| crystal | space group | case | functional | remark | result |
|---|---|---|---|---|---|
| Ta2PdSe6 | C2/m | - | rev-vdW-DF2 | - | net magnetic moment μ 0.0 μB/atom |
| intermetallic Cr₂Mn₂Ir₃Pt(0 0 1) surface | Pmm2 | - | r2SCAN | - | surface energy σ 1.8 J m⁻² |
| intermetallic MgWAg₂ | P4/nmm | - | r2SCAN | - | formation energy from the elements -0.1 eV per atom |
| CrRhSbO6 | P42nm | - | r2SCAN+U | - | crystallographic density D_x 6.46 g/cm3; E_compound − E_competing phases 24 meV atom⁻¹ |
| scandium vanadium oxide ScV₂O₆ | Cm | - | r2SCAN+U | the magnetic order is undecided | largest atomic magnetic moment 0.69 Bohr magnetons; saturation magnetic polarisation J_s 0.10 T; energy advantage of parallel spin alignment over the best alternative arrangement 0.0 meV per magnetic atom |
| Zn₃TeSe₂O₄ | P2₁/c | - | r2SCAN+rVV10 | - | atomic volume 16 Å^3/atom |
| lithium protactinium uranium oxide LiPaUO₆ | P3₁12 | - | r2SCAN | - | net magnetic moment μ 0.0 μB/atom |
| tantalum manganese carbide TaMn₃C | Pm-3m | - | r2SCAN | - | largest atomic magnetic moment 2.24 Bohr magnetons; saturation magnetic polarisation J_s 0.13 T; absolute spin polarisation at the Fermi level 14 % |
| Cu2CrVO4 | P2/m | (11-1) surface | r2SCAN | - | E_vac − E_VBM 4.2 eV |
| niobium iron carbide NbFe₂C₂ | P-3m1 | - | r2SCAN | - | bulk modulus B 231 GPa |
| calcium iron oxide Ca₅Fe₆O₁₄ | Cm | - | r2SCAN | - | formation energy from the elements -2.3 eV per atom |
| Hf2Si3Bi2 | Cmcm | - | r2SCAN+rVV10 | - | crystallographic density D_x 9.92 g/cm3; E_compound − E_competing phases 90 meV atom⁻¹; cohesive energy 5.12 eV per atom; total density of states (TDOS) at E_F 0.39 per eV per atom |